Simulation summary

Within r2SCAN+rVV10, a film of ScPt3(100) on MgIn2S4(100) (remark: this method failed a lab check: work of separation) is found to have a work of separation of 2.03 J/m².